Crystal	System	Method	Remark	¹⁷O C_Q [MHz]
low-density amorphous structure of InGaZnO4 at 4.75 grams per cubic centimetre	O atom (bonded to 1 In and 2 Ga; 3.71 Å from the defect) at an O vacancy holding one H (charge -1; as H on metal; the missing O was bonded to 1 In, 1 Ga and 1 Zn; nearest metals In at 1.7 Å, Zn at 1.8 Å, Ga at 2.3 Å, In at 3.7 Å and In at 4.2 Å)	HSE06 on r2SCAN geometries	such values missed their lab check; a learned potential made the glass; metals trap two of the electrons, and in HSE06 such forms are almost never as stable as charge +1	3.97